Simulation summary

Ca₂BiInS₅ [Cmc2₁], at 2 gigapascals | N12 | CBM effective mass 0.31 m0
Rb3AlF6 [I4/mmm], on the lattice of Cs3AlF6 | HSE06 hybrid DFT | CBM effective mass 0.55 m0
Ag3TlZrS4 [P-43m], -1% biaxial strain in the (001) plane | DFT (PBEsol) | CBM effective mass 0.59 m0
Hf2Zr2S7Se [P3m1], +1% uniaxial strain along [0001] | r2SCAN meta-GGA | CBM effective mass 0.68 m0